La5Sn3C (P63/mcm), (11-22) surface by r²SCAN => surface energy per unit area 0.76 J m-2
rhombohedral Co3FeTb2(01-12) surface (R-3m) by r²SCAN => surface energy per unit area 1.65 J m-2
cubic Nb11W5(100) surface (Pm-3m) by r²SCAN => surface energy per unit area 3.02 J m-2
tetragonal Ga9Ru5Sm2(001) surface (I4/mmm) by r²SCAN => surface energy per unit area 1.55 J m-2
rhombohedral CuInO3(01-15) surface (R3m) by r²SCAN => surface energy per unit area 0.92 J m-2
orthorhombic AgLa2N(150) surface (Cmcm) by r²SCAN => surface energy per unit area 0.74 J m-2
hafnium tin carbide MAX phase(10-11) surface by GGA-PBEsol => surface energy per unit area 2.00 J m-2
tetragonal BaNi2P2(102) surface (I4/mmm), non-spin-polarized by r²SCAN => surface energy per unit area 0.78 J m-2
cubic BiCoTi(100) surface (F-43m), non-spin-polarized by r²SCAN+rVV10 => surface energy per unit area 1.93 J m-2
tetragonal SiW(101) surface (P4/nmm) by r²SCAN => surface energy per unit area 2.71 J m-2
monoclinic Ba4HgO16Sn11(20-1) surface (Pm) by r²SCAN (remark: may be polar) => surface energy per unit area 0.47 J m-2
rhombohedral Hf5N3Tl2(0001) surface (R-3m) by r²SCAN => surface energy per unit area 1.62 J m-2
cubic GeNi6O8(211) surface (Fm-3m) by r²SCAN+U => surface energy per unit area 2.00 J m-2
tetragonal Hf2MoSi2(201) surface (P4/mbm) by r²SCAN => surface energy per unit area 2.26 J m-2
orthorhombic BiCsHgTe3(010) surface (Cmcm) by r²SCAN+rVV10 => surface energy per unit area 0.28 J m-2
trigonal SeSn3Te2(0001) surface (P-3m1) by r²SCAN+rVV10 => surface energy per unit area 0.37 J m-2